Simulation summary

ordered ZnSe0.25S0.75 (P-43m), nitrogen interstitial defect (N_i), ordered alloy; DFT-r2SCAN; distance from the N atom to its nearest neighbour, S (charge +1) 1.57 Å; distance from the N atom to its nearest neighbour, S (charge 0) 1.66 Å; distance from the N atom to its nearest neighbour, S (charge -1) 1.67 Å